Simulation summary

Crystal  Symmetry  System  Functional  Result
Sb4BO6(BO3)  P2_1  -  HSEsol  electronic dielectric constant 2.86; lowest optical phonon frequency at Γ 14 cm^-1; highest Γ-point phonon frequency including LO–TO splitting 1486 cm^-1
LiLaSnBi  P4/nmm  -  r²SCAN+rVV10  ΔE vs. competing phases 75 meV/atom; density of states at the Fermi level 0.50 per eV per atom
MgAl2SiAs4  Pmn2_1  temperature: 300  r2SCAN meta-GGA  c-axis lattice thermal conductivity at 300 K from the Boltzmann transport equation with r2SCAN 28.44 W/mK
Na2MgSnS4  P2/m  -  r²SCAN+rVV10  V/N 20.0 Å³ per atom